First-principles data

Within r2SCAN+rVV10 + harmonic transition-state theory on rescaled rev-vdW-DF2 geometries and vibrations, H diffusing outward at the Pd(111) surface (H adlayer of 15.1 atoms nm⁻² (9 per cell), least tightly bound atom moving from its most stable site in the top 2.15 Å back to the most stable site on the surface, others staying on the surface, no tunneling) (remark: not checked against measurements) is found to have a log10 of the rate constant in s⁻¹ (200 °C) of 10.5, a log10 of the rate constant in s⁻¹ (300 °C) of 10.8 and a log10 of the rate constant in s⁻¹ (400 °C) of 11.0.